Calculated properties

The (0001) surface plane of AgSn₂TeS₃ in No. 166 (terminated by a half-occupied layer of Sn, with Te beneath) was studied in r2SCAN+rVV10, where its tensile surface stress averaged over directions equals 0.3 N/m. The dilute limit of In doping in L10-ordered MnIr was studied in DFT (r2SCAN) (remark: it replaces Ir), where its heat of solution at saturation equals 0.20 eV and its change of volume equals 8.1 Å³ per solute atom. Within hybrid DFT (HSE06), Na hopping between interstitial positions in tetragonal SrTiO₃ (singly positive) (remark: this method missed its lab check) is found to have a migration barrier (in all three dimensions) of 0.95 eV. A Pm-for-Mg substitution (PmMg) in MgSe₂O₅ in No. 60 was studied in r2SCAN with HSE06 band edges (remark: further charges may be stable; 4f levels left out), where its transition level above valence band (+1/-1) equals 2.96 eV and its transition level below conduction band (+1/-1) equals 1.43 eV. Within r2SCAN with HSE06 band edges, Dy on Sr's site in Sr2MgTeO6 in C2/m (in the growth that favours it most) (remark: further charges may be stable) is found to have a formation energy with Fermi level at valence band top (charge +1) of -1.85 eV and a formation energy with Fermi level at valence band top (charge -1) of 6.68 eV. Within r2SCAN+U+rVV10 on a learned potential's paths, Na hopping between interstitial positions in cesium sodium cobalt chloride Cs₂NaCoCl₆ in No. 71 (ion charge: 1, path: the easiest that leads in all three directions) is found to have a migration barrier in all three directions of 0.47 eV. The (10-1) surface plane of PSe in No. 14 (Se-terminated, with P beneath) was studied in r2SCAN+rVV10, where its surface energy equals 0.15 J/m2. Within hybrid DFT (HSE06), the B–vacancy pair moving on the Si sublattice in diamond-cubic Si (singly negative, unpaired electrons: 2) is found to have a migration barrier (in all three dimensions) of 2.24 eV and a top of the highest hop in which the guest moves of 2.24 eV. As on Ge's site in Cs2GeCl6 in Fm-3m was studied in r2SCAN+rVV10 with HSE06 band edges, where its emission width at 300 K (electron capture at charge +1) equals 0.52 eV. Within hybrid DFT (HSE06), a randomly mixed alloy of Zn₀.₇₄₃Cd₀.₂₅₇Te in No. 216 is found to have a calculated band gap with spin-orbit coupling of 1.80 eV and a calculated gap bowing of 0.30 eV. The (001) surface plane of ordered Ge₀.₄₃₇₅Si₀.₅₆₂₅ in No. 6 (terminated by 4 Ge, with 4 Si beneath, from the bulk band edges) was studied in hybrid DFT (HSE06), where its ionization energy equals 5.09 eV. A N-for-O substitution (NO) in ordered Cd₀.₅Zn₀.₅O in No. 33 (Wyck. 4a, frac. coords. 0.1 0.14 0.41) was studied in hybrid DFT (HSE06), where its transition level above valence band (+1/0) equals 0.27 eV, its transition level below conduction band (+1/0) equals 1.33 eV, its transition level above valence band (0/-1) equals 1.32 eV and its transition level below conduction band (0/-1) equals 0.28 eV.